Task: estimate the DFT (r2SCAN) result for cubic Cl6 Ir1 Tl1 in F-43m.
Answer: formation energy -0.72 eV per atom

Task: estimate the DFT (r2SCAN) result for tetragonal Ac1 Cu1 S2 in P4/nmm.
Answer: formation energy -1.56 eV per atom

Q: What does hybrid DFT (HSE06) give for triclinic Ag5 Cl7 in P1?
A: The formation energy is -0.47 eV per atom.

Task: estimate the DFT (r2SCAN) result for tetragonal Au1 Pd2 Zn1 in P4/mmm.
Answer: formation energy -0.40 eV per atom

Q: What does r2SCAN+U give for Li2CrCl4 in Imma?
A: The formation energy is -1.72 eV per atom.

Q: What does DFT (PBE) give for BaIr2Ge2 in I4/mmm?
A: The formation energy is -0.61 eV per atom.

Task: estimate the r2SCAN+U result for rhombohedral Cr2 O3 in R-3c.
Answer: formation energy -2.38 eV per atom
Experimentally, it has a formation enthalpy of -1128.4 kJ/mol (hexagonal, 298 K).

Task: estimate the DFT (r2SCAN) result for FeCu3Sb2 in I-42d.
Answer: formation energy 0.20 eV per atom

Q: What does DFT (r2SCAN) give for trigonal As3 Li7 Pt2 in P-3m1?
A: The formation energy is -0.67 eV per atom.

Q: What does r2SCANh give for LiCaP in Pnma?
A: The formation energy is -1.12 eV per atom.

Task: estimate the DFT (PBE) result for RbInO2 in I-42d.
Answer: formation energy -1.47 eV per atom

Q: What does DFT (r2SCAN) give for rhombohedral Cr2 Mn1 Ni1 O6 in R3?
A: The formation energy is -2.06 eV per atom.